Computed values

compound & space group & case & theory & remark & result & observed \\
\hline
La₃FeAl₃Si₂ (lanthanum iron aluminum silicide) & P-62m, No. 189 & - & GGA-PBEsol & - & formation energy -0.55 eV/atom & - \\
Sr₂Zn₄Ga₃Ge (strontium zinc gallium germanide) & C222, No. 21 & In_Ga center (4-fold site), 1-in-9 replacement & r²SCAN+SOC & doubtful: it includes the strain energy of another functional's geometry & substitution energy 0.14 eV & - \\
Sc5O2 & P-1 & - & r²SCAN & - & lattice constant a 5.535 Å; lattice constant b 6.126 Å; lattice constant c 7.648 Å & - \\
BeCdZnTe3 & P3m1 & - & GGA-PBEsol & without LO-TO splitting & highest zone-center phonon frequency 465 cm-1 & - \\
CoSb2-type RhP₂ & - & (100) face, 10.6-Å-thick slab & r²SCAN & doubtful: the gap is so narrow that the bands may be crossed or inverted & calculated band gap 0.13 eV & bulk RhP2 (P21/c): optical gap = 1.0 eV (powder, 298 K, approximate, diffuse reflectance) \\
Zr₆CuSb₂ (zirconium copper antimonide) & P-62m, No. 189 & - & LDA & - & density of states within about 0.4 eV of the Fermi level 0.900 states/eV per atom & - \\
InO (indium oxide) & I4/mmm, No. 139 & - & rSCAN & - & calculated band gap 1.06 eV & - \\
CoTeI & Pmmn & sheet, 3 layers & LDA & - & work function 5.32 eV & - \\
In₄Au₈Bi₃Sb (indium gold bismuth antimonide) & Fmm2, No. 42 & - & PET-OMat-S (machine-learned potential) & - & shear modulus (Hill average) 14.43 GPa; Young's modulus (Hill average) 40.34 GPa; highest zone-centre vibration of the computed cell 156.3 cm⁻¹; energy of mixing from InAu2Bi and InAu2Sb in the Pmma structure -1.586 meV/atom; Poisson's ratio (Hill average) 0.398; longitudinal speed of sound in a polycrystal 2.702 km/s & - \\
β-GaSe & P63/mmc & Fe substituting for Ga, 1 in 16 & rVV10 & doubtful & substitution energy 1.88 eV & - \\
Ge₇SiC₄ & P3m1, No. 156 & Vac_Ge[0] center (site 2 of 7), 36-atom supercell & GGA-PBEsol & - & density of states within about 0.4 eV of the Fermi level 0.154 states/eV per atom & - \\
intermetallic Ca₃Ir₂Ga & R-3c, No. 167 & Irᵢ[0] center, 24-atom supercell & r²SCAN+SOC & - & density of states within about 0.4 eV of the Fermi level 0.480 states/eV per atom & - \\
TiIrGe (titanium iridium germanide) & Pnma, No. 62 & Vac_Ir[0] center, 24-atom simulation cell, with respect to the elemental phases & r²SCAN & - & formation energy 1.66 eV & - \\
Sr₂P (strontium phosphide) & Fd-3m, No. 227 & - & MACE-MPA-0 (machine-learned potential) & - & longitudinal speed of sound in a polycrystal 3.652 km/s; transverse speed of sound in a polycrystal 2.058 km/s; elastic Debye temperature 197.2 K & - \\
intermetallic WAgCu & I4mm, No. 107 & - & HSE12 & - & calculated band gap 0.00 eV & - \\
Nb₄CrSi₃ (niobium chromium silicide) & I4/mcm, No. 140 & (101) face, 10.9-Å-thick slab & SOGGA & - & work function 4.11 eV & - \\
intermetallic Ag₅Pd₃ & C2/m, No. 12 & - & GGA-PBEsol & - & volume 15.8 Å³/atom & - \\
Hf3Se2 & - & neutral Se vacancy in a sheet, 20-atom cell, Hf-rich & WC & doubtful: it includes the strain energy of another functional's geometry & formation energy 1.53 eV & - \\
intermetallic Mg₃Zr₄ & P6₃/m, No. 176 & (0001) face, 5.0-Å-thick slab & HSE03 & - & work function 3.79 eV & - \\
Nb₂MnSi₂ (niobium manganese silicide) & P4/mbm, No. 127 & - & MACE-MPA-0 (machine-learned potential) & not the ground state & volume 14.7 Å³/atom & - \\
LaMoO₄ (lanthanum molybdenum oxide) & C2/c, No. 15 & - & GGA-PBEsol & - & volume 13.3 Å³/atom & - \\
Cd₂PbGeP₄ & I-4, No. 82 & - & r²SCAN & - & density 5.280 g/cm³; mean distance to the nearest neighbour 2.433 Å; lattice constant a 5.879 Å; lattice constant c 11.44 Å; mean distance from Ge to its 4 nearest neighbours 2.339 Å; mean distance from Pb to its 4 nearest neighbours 2.614 Å & - \\
Ca₂VN₃ (calcium vanadium nitride) & Cmc2₁, No. 36 & Mo_V center, 1-in-6 replacement & GGA-PBEsol & - & substitution energy 1.78 eV & - \\
In4HgSeTe2 & P2/m & neutral In vacancy (next to 1 Hg, 2 Se and 3 Te), 32-atom cell & r²SCAN & - & mean outward shift of the defect site's first shell of neighbours 0.049 Å; largest shift of a host atom 0.217 Å & - \\